* Nb3Al [Pm-3n], free-standing 1.24 nm thick (100) film, 9 atomic layers, both faces Al/Nb-terminated: PBEsol on rescaled r2SCAN geometries (remark: not checked against measurements) excess energy over the bulk crystal (0 K, surplus atoms referred to Al metal) 0.365 eV/atom, excess energy per nominal surface area (0 K, surplus atoms referred to Al metal) 2.08 J/m²
* Al3Os2 [I4/mmm, tetragonal], isolated [100] wire in vacuum, 1.06 nm in diameter,, 20 atoms per repeat, as Al12Os8: PBEsol on rescaled r2SCAN geometries (remark: not checked against measurements) excess energy over the bulk crystal (0 K) 0.871 eV/atom, excess energy per nominal surface area (0 K) 2.71 J/m²
* WC [P-6m2], free-standing 1.59 nm diameter [0001] nanowire, 54 atoms per repeat, as W27C27: RPBE on rescaled r2SCAN geometries (remark: not checked against measurements) excess energy over the bulk crystal (0 K) 0.546 eV/atom, excess energy per nominal surface area (0 K) 3.28 J/m²
* AlSc [Pm-3m, cubic], isolated [111] wire in vacuum, 1 nm in diameter,, 24 atoms per repeat, as Al12Sc12: r²SCAN (remark: not checked against measurements; partly reconstructed from the ideal cut; magnetic here, unlike the bulk, perhaps spuriously) excess energy over the bulk crystal (0 K) 0.698 eV/atom, excess energy per nominal surface area (0 K) 1.46 J/m²
* Ni (nickel) [Fm-3m, cubic], isolated [100] wire in vacuum, 0.73 nm in diameter,, 14 atoms per repeat: RPBE on rescaled PBEsol geometries (remark: not checked against measurements) excess energy over the bulk crystal (0 K) 0.810 eV/atom, excess energy per nominal surface area (0 K) 2.17 J/m²